Simulation summary

formula, symmetry, measured, theory, maximum polar-mode LO frequency ω_LO [cm^-1]
MnCr(PO4)2, P21/m, -, r²SCAN+U and HSE06, 1239
hexagonal lithium peroxide, -, -, r2SCAN, 705
AsPO₄, #62, -, r²SCAN and r²SCAN+rVV10, 1268
tantalum dioxide, #88, -, r2SCAN, 755
RuGaSr₄O₈, #65, -, r²SCAN and HSE06, 750
Zn2SnGeN4, Pmn21, -, r2SCAN, 756
thulium oxyiodide, #129, -, r²SCAN and r²SCAN+rVV10, 575
Sb₂TeS₂, #160, -, r²SCAN and r²SCAN+rVV10, 254
zinc orthotitanate, #95, -, r2SCAN, 720
wurtzite InP, P63mc, InP (F-43m): zone-centre LO phonon = 10.35 THz, r²SCAN and r²SCAN+rVV10, 343
Zn₂Ge₃O₈, #12, -, r2SCAN, 761
double perovskite RhZnLa₂O₆, -, -, PBEsol+U, 628
CrBa₂S₄, #62, -, r²SCAN+rVV10 and HSE06, 487
Mg6Sn2Ge, P-3m1, -, r2SCAN, 275
lutetium oxyiodide, #129, -, r²SCAN and r²SCAN+rVV10, 567
M-neodymium tantalate, -, -, r2SCAN, 831
LaTaO4, C2/c, -, r2SCAN, 820
Ba3Ca3As4P2, P-62m, -, r²SCAN and r²SCAN+rVV10, 243
MgZnGeO4, P4122, -, r2SCAN, 738
Sc₂MnS₄, #227, -, r²SCAN and PBEsol+U, 389
Hf₃SiO₈, #215, -, r2SCAN, 894
NaPO3NH3, P63, -, r2SCAN, 3127
Pd₄Ti₃Sb₄, #121, -, r2SCAN, 253
SnGeMoO₆, #102, -, r²SCAN and HSE06, 775